Computed values

trigonal Ru2Ti4CN (space group P-3m1) by PBEsol (remark: doubtful: it includes the strain energy of another functional's geometry) => ΔHf -0.88 eV per atom
hexagonal Pb6GdNa3K (space group P63/mmc) by PBE+U => ΔHf -0.21 eV per atom
rhombohedral TiTaB2 (space group R-3m) by vdW-DF-cx (remark: doubtful: it includes the strain energy of another functional's geometry) => ΔHf -0.62 eV per atom
monoclinic Zn2MnO3 (space group Cm) by LDA => ΔHf -1.63 eV per atom
orthorhombic PdS2 (palladium disulfide) (space group Pbca) by PBE+D3(BJ) => ΔHf -0.37 eV per atom [experiment: formation enthalpy = -18.7 kcal/mol (298 K)]
monoclinic Al4In2N3As3 (space group Cm) by WC => ΔHf -0.52 eV per atom
hexagonal AlBNAs (space group P-6m2) by PBE+D3(BJ) => ΔHf -0.14 eV per atom
monoclinic In2TeS (space group P21/m) by LDA (remark: doubtful: it includes the strain energy of another functional's geometry) => ΔHf -0.37 eV per atom